Simulation summary

Ti3Co2Ga3 [P-62m]; r²SCAN; E_form: -0.48 eV atom⁻¹
fluorite-type PtIn2, [110], [001] shear strain component = +3%; r²SCAN+SOC; D(E) averaged from about 0.2 eV below to about 0.2 eV above EF: 0.368 states/eV per atom; mean Fermi speed: 11.30 10⁵ m/s; E_strain: 2.288 meV atom⁻¹; stress in shear: 1.024 GPa
MgSc3Cu2 [P4/mmm], on the lattice of MgSc3Ru2; r²SCAN; electron-phonon resistivity at 300 K: 34.2 micro-ohm cm
Sc3Sb2Se [P-3m1, #164]; TM; D(E) averaged from about 0.2 eV below to about 0.2 eV above EF: 0.351 states/eV per atom